Formula, Symmetry, Case, lab value, Functional, Valence band maximum below the vacuum level [eV]
LuBiO₃(010), Pnma, "terminated by a half layer of BiO, with O beneath, from the bulk band edges", -, DFT (r2SCAN), 4.93
Cs₂NaCo(CN)₆(001), P2₁/c, "N-terminated, with a half layer of Cs and C beneath, from the bulk band edges", -, hybrid DFT (HSE06), 7.93
Ag₃PS₄(010), Pmn2₁, "terminated by 2 S, with 2 Ag beneath, from the bulk band edges", -, DFT (r2SCAN), 5.69
SrAl₂O₄(001), C2, "O-terminated, with Al beneath, from the bulk band edges", -, hybrid DFT (HSE06), 8.38
SiO₂(001), C2/m, "terminated by a half layer of O, with 2 Si beneath, from the bulk band edges", SiO2 (amorphous): ionisation energy 9.4 eV, DFT (r2SCAN), 9.68
rock-salt CaSe, Fm-3m, "(210) surface, ending in half a plane of CaSe over CaSe, from the bulk band edges", -, r2SCAN+rVV10, 5.03
NiAs₂O₆(0001), P3̄1m, "terminated by a half layer of Ni, with 3 O beneath, from the bulk band edges", -, r2SCAN+U, 6.95
Cu₂ZnSnSe₂S₂(100), Fmm2, "ZnSnSe₂-terminated, with Cu₂S₂ beneath, from the bulk band edges", -, DFT (r2SCAN), 5.35
BaGaAlSe4, P4/nbm, "(210) surface, ending in BaSe (out of BaGaAlSe2) over Se, GaAlSe (out of BaGaAlSe2) and Se, from the bulk band edges", -, r2SCAN+rVV10, 4.82
Ba₂GeP₂(001), P2₁/c, "Ge-terminated, with Ba beneath, from the bulk band edges", -, r2SCAN+rVV10, 3.15
KCa(NH2)3, P21/c, "(001) surface, ending in H over NH (out of NH3), 2 H (out of NH3), N and K, from the bulk band edges", -, hybrid DFT (HSE06), 4.98
Ba₄Nb₂O₉(101̄4), P6₃/m, "terminated by 3 O, with NbO₂ beneath, from the bulk band edges", -, hybrid DFT (HSE06), 5.87
AgAlSeS(110), Cc, "Ag-terminated, with Se and Ag beneath, from the bulk band edges", -, hybrid DFT (HSE06), 6.24
Zr₂MoO₆(010), P1̄, "Zr-terminated, with O beneath, from the bulk band edges", -, r2SCAN+U, 6.15
Ca₂V₂O₇(O₂), C2/c, "(111̄) face, Ca-terminated, with 2 O beneath, from the bulk band edges", -, hybrid DFT (HSE06), 6.71
BeCdSi₂P₄(100), I4̄, "terminated by 2 P, with BeCdSi₂ beneath, from the bulk band edges", -, DFT (r2SCAN), 5.59
GdScO₃(112̄0), P6₃/mmc, "GdScO₃-terminated, with GdScO₃ beneath, from the bulk band edges", -, DFT (r2SCAN), 5.06
ordered CuIn₀.₅Al₀.₅Se₂(110), I4̄, "Se-terminated, with CuAl beneath, from the bulk band edges", -, DFT (r2SCAN), 5.26
RbCrV2O7, P2/c, "(11-2) surface, ending in half a plane of O over half a plane of O and O, from the bulk band edges", -, hybrid DFT (HSE06), 7.51
LuCu2O4, C2/c, "(11-1) surface, ending in O over O and 3 Cu, from the bulk band edges", -, DFT (r2SCAN), 6.82
Ca₆MnN₅(101̄2), P6₃/mcm, "Ca-terminated, with N beneath, from the bulk band edges", -, hybrid DFT (HSE06), 2.94
ordered Ga₀.₅Al₀.₅Sb(101), I4̄2d, "terminated by a half layer of Sb, with Ga, Sb and Al beneath, from the bulk band edges", -, hybrid DFT (HSE06), 4.83
cubic ScF₃(110), -, "terminated by a half layer of F, with ScF beneath, from the bulk band edges", -, hybrid DFT (HSE06), 13.17
Sc₂TeS₂(011), Immm, "S-terminated, with Sc beneath, from the bulk band edges", -, hybrid DFT (HSE06), 5.82